Calculated properties

* rocksalt SbY(0 0 1) surface, t_film = 9.2 Å: PBEsol average nearest-neighbor distance ⟨dNN⟩ 3.010 Å, slab thickness d between the centres of the outermost atoms 6.304 Å, shortest interatomic contact 2.959 Å
* zincblende AsIn(1 1 0) surface, t_film = 12.9 Å: PBEsol average nearest-neighbor distance ⟨dNN⟩ 2.623 Å, slab thickness d between the centres of the outermost atoms 11.31 Å, shortest interatomic contact 2.609 Å
* sphalerite (SZn), (1 1 0)-oriented surface, t_film = 11.4 Å: r2SCAN average nearest-neighbor distance ⟨dNN⟩ 2.288 Å, slab thickness d between the centres of the outermost atoms 9.792 Å, shortest interatomic contact 2.251 Å
* orthorhombic Mg₂O₄Sn(1 0 0) surface (Pbam), t_film = 7.8 Å: PBEsol average nearest-neighbor distance ⟨dNN⟩ 2.005 Å, slab thickness d between the centres of the outermost atoms 7.401 Å, shortest interatomic contact 1.967 Å
* rhombohedral GaS (R-3m), 2D sheet, layer count 3: PBE+D3(BJ) average nearest-neighbor distance ⟨dNN⟩ 2.344 Å, thickness excluding van der Waals radii 19.99 Å, avg. interlayer spacing 7.682 Å
* HfZrO4 (I-4m2), (100) surface, 4.0 Å film: PBEsol average nearest-neighbor distance ⟨dNN⟩ 1.994 Å, slab thickness d between the centres of the outermost atoms 3.824 Å, shortest interatomic contact 1.935 Å
* rutile O₂V(1 0 0) surface, t_film = 11.4 Å: PBEsol average nearest-neighbor distance ⟨dNN⟩ 1.844 Å, slab thickness d between the centres of the outermost atoms 11.04 Å, shortest interatomic contact 1.745 Å
* monoclinic Bi₄Sb₂Te₉ (C2/m), 2D sheet, 1-layer: PBE+D3(BJ) average nearest-neighbor distance ⟨dNN⟩ 3.050 Å, thickness excluding van der Waals radii 7.630 Å, unit cell dimension a 4.308 Å, b 22.44 Å